crystal, space group, theory, remark, energy of mixing from GaSe2 and AlSe2 in the P-1 structure [meV/atom]
GaAlSe4, P1, optB86b-vdW, doubtful: it includes the strain energy of another functional's geometry, 1.335